Calculated properties

With hybrid DFT (HSE06), we obtain for B on N's site in free-standing monolayer h-BN (remark: such values missed their lab check) an E(+/0) - E_VBM of -0.17 eV, a CTL (+1/0) w.r.t. vacuum of -6.74 eV, an E(0/-) - E_VBM of 3.77 eV and a CTL (0/-1) w.r.t. vacuum of -2.80 eV.
With HISS, we obtain for a pair made of a vacancy on the N sublattice and a vacancy on the Si sublattice (VN–VSi) in β-Si3N4 (on the N site with 3 Si neighbours at a mean 1.73 Å, net spin 0 μB at charge -1 and 1 μB at charge -2, in a metastable form at charge -1) (remark: one charge is never the lowest (negative U); this method missed its lab check) an E(-/2-) - E_VBM of 2.24 eV and an E_CBM - E(-/2-) of 4.39 eV.
Calculations on Cd on Si's site in 4H-SiC (P63mc) (on the hexagonal site of Si, net spin 3 μB at charge +1 and 2 μB at charge 0) with hybrid DFT (HSE06) yield an E(+/0) - E_VBM of 0.47 eV and an E_CBM - E(+/0) of 2.67 eV.
Calculations on an extra Al atom in amorphous Si4O5N2 (mean over cells' lowest sites) with DD-PBE0 on r2SCAN geometries (remark: not checked against measurements; a learned potential made the glass; charge or spin leaves the guest in some cells) yield an E(+/0) - E_VBM of 4.18 eV.
Calculations on P_S defect in a free-standing 2H-WS2 monolayer with dielectric-dependent range-separated hybrid r2SCAN (remark: depends on the cell's size; a charge is only barely stable; such values missed their lab check) yield an E(+/0) - E_VBM of 0.04 eV, an E_CBM - E(+/0) of 2.89 eV and a CTL (+1/0) w.r.t. vacuum of -6.39 eV.
With G0W0@r2SCAN + r2SCAN relaxation energies, we obtain for W at an interstitial site (W_i) in baddeleyite-type HfO2 (remark: a lower state may be missing; spin-orbit coupling matters here, and is left out; less sure for a partly filled d or f shell; an unsure finite-size correction; the host's gap may be too narrow; not converged with the cell's size; not checked against measurements) an E(6+/5+) - E_VBM of 1.06 eV and an E(3+/2+) - E_VBM of 3.22 eV.
With rev-vdW-DF2, we obtain for isolated Ni adatom on an unsupported GaS monolayer (remark: the same atoms are lower as another defect; such values missed their lab check) an E(0/-) - E_VBM of 2.59 eV, an E_CBM - E(0/-) of -0.16 eV and a CTL (0/-1) w.r.t. vacuum of -3.86 eV.
With DD-r2SCAN, we obtain for N on Ge's site next to a vacancy of Ge in diamond-cubic Ge (Fd-3m) (net spin 1 μB at charge 0 and 0 μB at charge -1) (remark: the spin is unsure; depends on the cell's size) an E(0/-) - E_VBM of 0.16 eV and an E_CBM - E(0/-) of 0.55 eV.